First-principles data

Sc4ZrAg3 in P4/mmm
functional: SOGGA11
mean density of states in a window of roughly ±0.4 eV centred on E_F: 1.060 states/eV per atom

Y-Ni-Al compound Y₂NiAl₈ in P4/mmm
functional: rMS-RPBEl
mean density of states in a window of roughly ±0.4 eV centred on E_F: 0.307 states/eV per atom

Rh-Ni-Cu-Al compound RhNiCu₂Al₄ in C2
functional: PBEsol
mean density of states in a window of roughly ±0.4 eV centred on E_F: 0.317 states/eV per atom

magnesium lanthanum germanide MgLa₂Ge₂ in P4/mbm, neutral germanium vacancy defect, 30 atoms per supercell
functional: r2SCAN
mean density of states in a window of roughly ±0.4 eV centred on E_F: 0.412 states/eV per atom

Ge₅Si₂C in Pm, substitutional aluminum impurity at the germanium site (site 4 of 5), dopant: Al, 10%
functional: r2SCAN
mean density of states in a window of roughly ±0.4 eV centred on E_F: 0.171 states/eV per atom

TaWS₂Te₂ in P6̄m2, substitutional niobium impurity at the tantalum site, dopant: Nb, 25%
functional: r2SCAN+rVV10+SOC
remark: doubtful: the cells may differ in a second way, such as a distortion that only some of them made, so their differences needn't come from the stated change
mean density of states in a window of roughly ±0.4 eV centred on E_F: 0.523 states/eV per atom

Hf-Pt-Ni compound HfPtNi₄ in F4̄3m, substitutional cobalt impurity at the platinum site, 1/4 substitution
functional: AM05
remark: doubtful: the run may have ended in a false, metastable or unconverged electronic or spin state
mean density of states in a window of roughly ±0.4 eV centred on E_F: 1.282 states/eV per atom
total magnetic moment per cell: 0.000 μB
maximum spin magnetic moment on a single atom: 0.000 μB

Co-Fe compound CoFe in P6̄m2, neutral cobalt vacancy defect, 36 atoms per supercell
functional: r2SCAN
mean density of states in a window of roughly ±0.4 eV centred on E_F: 0.926 states/eV per atom
degree of spin polarisation around E_F: -71.68 %
total magnetic moment per cell: 79.48 μB
maximum spin magnetic moment on a single atom: 2.797 μB

C49 zirconium disilicide
functional: r2SCAN
mean density of states in a window of roughly ±0.4 eV centred on E_F: 0.231 states/eV per atom

Sr-Pt-Pd-Ga compound Sr₂Pt₄PdGa₃ in P4̄m2, neutral platinum vacancy defect (site 3 of 3), 30 atoms per supercell
functional: mBEEF
mean density of states in a window of roughly ±0.4 eV centred on E_F: 0.427 states/eV per atom

Hf3NbAl2 in P-3m1, W substituting for Hf (11-fold site), 1 in 18
functional: r2SCAN
mean density of states in a window of roughly ±0.4 eV centred on E_F: 0.688 states/eV per atom

Y₆ZnTe₃S₂ in C2/m
functional: r2SCAN+rVV10+SOC
mean density of states in a window of roughly ±0.4 eV centred on E_F: 0.393 states/eV per atom